{"compound": "Si(100)-(2×1), with one OH and one H on each dimer, and every OH on the same side of the row, then modified (OH replaced by Cl: 2.5 per nm²)", "system": "recoil ejection of Cl from the surface, kick along the outward normal to the Cl atom, which has 1 Cl-Si bond to the surface and lies 0.16 Å below the highest atom, 1.18 nm² cell at 0 K", "method": "r2SCAN+rVV10 on r2SCAN geometries", "remark": "the same calculation in r2SCAN missed its lab check on differences between elements' cohesive energies", "frozen-atom removal energy (to take neutral Cl far away with every atom frozen) [eV]": 4.22}